With harmonic transition-state theory on r2SCAN+rVV10//rev-vdW-DF2, we obtain for the transfer of one iodine atom from CH3CH2I* to the surface, leaving C2H5*, on Mo(110) initially covered with 2.3 Cp rings/nm² (slab cell with a surface area of 1.75 nm²) (remark: the same calculation in rev-vdW-DF2 missed its lab check on clean surfaces' barriers; any barrier to entering the layer is left out) a log10 of the reaction probability per collision from the gas (300 °C, if the layer doesn't block it) of 0.0. With harmonic transition-state theory on r2SCAN+rVV10//rev-vdW-DF2, we obtain for the reaction N2H4* → 2 NH2* on Ir(111) precovered with 1.9 hfac per nm² (1.61 nm² cell, hfac: hexafluoroacetylacetonate) (remark: the same calculation in rev-vdW-DF2 missed its lab check on clean surfaces' barriers; the barrier may be too low, as DFT didn't follow the whole path; any barrier to entering the layer is left out) a log10 of the reaction probability per collision from the gas (300 °C, if the layer doesn't block it) of 0.0. With harmonic transition-state theory on optB88-vdW//rev-vdW-DF2, we obtain for HCOOH* → COOH* + H* on Ru(0001) precovered with 0.6 cymene nm⁻² (1.59 nm² cell, cymene: p-cymene) (remark: the same calculation in rev-vdW-DF2 missed its lab check on clean surfaces' barriers; any barrier to entering the layer is left out) a log10 of the reaction probability per collision from the gas (300 °C, if the layer doesn't block it) of -0.1. With harmonic transition-state theory on optB88-vdW//rev-vdW-DF2, we obtain for the Rh(211) surface step CH3OH(a) → CH2OH(a) + H(a) (1.7 MeCp/nm² preadsorbed) (slab cell with a surface area of 1.78 nm²) (remark: the same calculation in rev-vdW-DF2 missed its lab check on clean surfaces' barriers; the layer has a lower arrangement that the search missed; any barrier to entering the layer is left out) a log10 of the reaction probability per collision from the gas (300 °C, if the layer doesn't block it) of -1.7.